DFT results

Crystal	Space group	Case	Method	Remark	Calculated energy band gap [eV]
Sc3In2YO6	C2/m, #12	-	HISS	-	0.00
BaWF6	R-3m	-	HSE06	doubtful: a missing or small moment may come from starting with too little spin, or none	1.61
La3MoO6	R-3	-	PBEsol+DMFT	not the ground state	1.47
PdHgF6	R-3	on the lattice of NiHgF6	HSE06	-	3.78
Ra2NaO6Br	Fm-3m, #225	-1.5% biaxial strain in the (001) plane, other dimensions held	HSE06	-	2.93
hexagonal lithium zinc antimonide	P6_3mc, #186	-	r2SCAN0	-	1.85
W4SiC3	Fmm2, #42	-	LDA	-	0.00
WV	P2_1/m, #11	-	HISS	-	0.00
Mg2Hg2SSe3	P3m1	-1% biaxial strain in the (10-10) plane	HSE06	-	0.94
Pt3Mo5	Cmmm, #65	-	WC	-	0.00
AlCu5	F-43m, #216	-	HSE06	-	0.00
YLaRb2Te4	P2/m, #10	-	r2SCAN+D3(BJ)-ATM	-	1.80
L-Mg2NF	-	-2% biaxial strain in the (110) plane	PBEsol	-	2.30
C15 NbCr2	Fd-3m	+1.5% biaxial strain in the (001) plane	HISS	-	0.00
CdY2SiO6	R-3	on the lattice of CdLa2SiO6	EV93	-	3.54
ordered In0.75Ga0.25Sb	I-42m, #121	-	HSEsol+SOC	doubtful: the gap is so narrow that the bands may be crossed or inverted	0.02